Simulation summary

the reaction CH3CH2OH* → CH2CH2OH* + H* on Ru(0001) precovered with 2.9 CH2CHCH2 per nm², 1.02 nm² cell by harmonic transition-state theory on RPBE//rev-vdW-DF2 → log10 of the site-normalized backward rate constant in s⁻¹ at unit coverages, 300 °C 5.3